At the r2SCAN level, RhPt₉In₂ (P4/mmm) shows a DOS at EF with SOC of 0.87 per eV per atom.

At the r2SCAN level, HfTi₂Ga₂ (P4/mbm) shows a DOS at EF with SOC of 0.75 per eV per atom.

According to r2SCAN, TaV₃Ru₄ (R-3m) has a ρλ product along the least favorable axis of 17.0 ×10⁻¹⁶ Ω m² and a transport spin polarization Pt of -7 %.

At the r2SCAN level, Ag2CuGeS4 (Pmn21) shows a modulus of rigidity (G) of 17.5 GPa, a Young's modulus (Y) of 48.3 GPa, a Poisson ratio (ν) of 0.38, a density of 4.81 g cm⁻³, a B of 66.5 GPa and a universal anisotropy index (5G_V/GR + KV/KR − 6) of 0.69.

According to r2SCAN+U, Ba₄YFe₃O₁₂ (P-1) has an elastic constant C45 of -2.0 GPa, an elastic constant C46 of -0.5 GPa and an elastic constant C56 of 4.4 GPa.

At the r2SCAN level, SmIrSi₃ (I4mm) shows an imaginary dielectric function ε2 (interband only) at 0.5 eV of 28, an imaginary dielectric function ε2 (interband only) at 0.75 eV of 28, an imaginary dielectric function ε2 (interband only) at 1 eV of 33, an imaginary dielectric function ε2 (interband only) at 1.25 eV of 23, an imaginary dielectric function ε2 (interband only) at 1.5 eV of 25 and an imaginary dielectric function ε2 (interband only) at 2 eV of 24.

At the r2SCAN+rVV10 level, La₈As₃Te₄Se (R-3m) shows a real part ε1 of the complex permittivity for 633 nm light of 4.9 and an imaginary part of the dielectric function at 633 nm of 1.8.

At the r2SCAN+rVV10 shifted to the HSE06 gap level, MnB₁₂H₁₂ (C2/m) shows an index of refraction at 589 nm for light polarized 46° from the c-axis of 1.87, a RI at 589 nm (vibration direction 35° from a) of 1.88 and a refractive index for 589 nm light polarised parallel to the b-axis of 1.99.

According to r2SCAN, VCr₅Ir₆ (Immm) has a normalized volume derivative of the magnetic moment, (V/M)(dM/dV) of 1.55 and a B of 239 GPa.

At the r2SCAN + SOC level, Li2BeH4 (I-42m) shows a r2SCAN Eg w/ SOC of 4.61 eV.

At the r2SCAN level, Ba₂OF₂ (P4₂/mcm) shows a B/G ratio of 2.55, a speed of longitudinal sound waves of 3.35 km/s, a transverse acoustic velocity of 1.70 km/s, a mean sound speed of 1.91 km/s, a Debye temp. of 195 K and a minimum lattice thermal conductivity of 0.44 W m-1 K-1.

According to r2SCAN+rVV10, K₃BrF₂ (Immm) has a CBM effective mass of 0.49 mₑ.

At the r2SCAN level, FeZnGe (Pmmm) shows a largest on-site spin moment (sphere-integrated) of 2.31 μ_B.

At the r2SCAN level, La₂CrB₁₀ (Pbam) shows an avg. Bader vol. (La) of 19.1 Å^3, an avg. Bader vol. (Cr) of 10.8 Å^3 and an avg. Bader vol. (B) of 9.2 Å^3.

At the r2SCAN level, La₂MnC₄ (Ibam) shows a ΔHf of -0.3 eV/atom.

At the r2SCAN+rVV10 level, Cs₃YAc₂Se₆ (C2/m) shows a volume per atom of 36 Å³/atom.

According to r2SCAN, Li₈TaO₆ (P-1) has a CBM effective mass of 5.60 mₑ.

At the r2SCAN level, CaLa₂PdIn₃Ge₂ (Amm2) shows an electric field gradient Vzz at Ca of 0.75 ×10²¹ V/m², an EFG asymmetry parameter η at the Ca site of 0.51, a Ca quadrupolar coupling constant CQ (absolute value) of 0.740 MHz, a highest-frequency Ca NQR line of 0.154 MHz, an electric field gradient Vzz at La of -3.17 ×10²¹ V/m² and an EFG asymmetry parameter η at the La site of 0.71.

According to r2SCAN, CrAsTe (P213) has a T_Curie of 464 K, a TMF of 596 K, a ΘCW of 596 K, a magnon bandwidth of 147 meV, a magnon stiffness of 354 meV Å² and an exchange constant A of 6.5 pJ/m.

According to r2SCAN + SOC, TlYV₂O₈ (I-4m2) has a valence-band spin splitting Δv of 0.00 meV and a conduction-band spin splitting of 0.00 meV.

At the r2SCAN shifted to the HSE06 gap level, CoGe (Pnma) shows a long-wavelength limit of the optical refractive index n∞ of 4.45, an ε∞ of 19.8, an optical constant n at 589 nm of 6.68, an optical birefringence (λ → ∞) of 0.484, a birefringence Δn at 589 nm of 2.128 and an energy at which direct absorption first reaches 1 per micrometre of 1.89 eV.

According to r2SCAN, Li₄PdZrO₆ (C2) has a volume per atom of 10 Å³/atom.

At the r2SCAN+rVV10 level, La₈AsP₃Se₄ (R-3m) shows a first-neighbor distance r(La–P) of 2.97 Å, a first-neighbor distance r(La–As) of 3.01 Å and a first-neighbor distance r(La–Se) of 3.07 Å.

At the r2SCAN level, Ti₈Mo₂Os (C2/m) shows a real part ε1 of the complex permittivity for 633 nm light of 2.3 and an imaginary part of the dielectric function at 633 nm of 22.